HfFe6Ga6 (Immm), double counting: fixed, kelvin: 600 / r2SCAN+DMFT at 600 K with a fixed double counting / magnetic ions' share of the states at the poorer edge of the gap by DMFT, taken as 0 if there is no gap or a wide band sets it 0.00 %
KMo2(PO4)3 (C2), double counting: following, kelvin: 1200 / PBEsol+DMFT at 1200 K / magnetic ions' share of the states at the poorer edge of the gap by DMFT, taken as 0 if there is no gap or a wide band sets it 77 %